Calculated properties

[rev-vdW-DF2] CO adsorbed on CO-covered Mo(110) (initial coverage 12.5 per nm²), 1.12 nm² cell (remark: this method missed its lab check on clean surfaces): adsorption energy (negative values indicate binding) = -1.13 eV, adsorption energy difference from the bare surface (positive if weaker) = 0.84 eV
[LAK on r²SCAN geometries] amorphous Ga2O3 (a-Ga2O3), Ga atom (bonded to 4 O at 1.85 to 1.89 Å), defect-free, quenched sample 3 (remark: such values missed their lab check; a learned potential made the glass): C_Q (e²qQ/h) of ⁷¹Ga = 2.2 MHz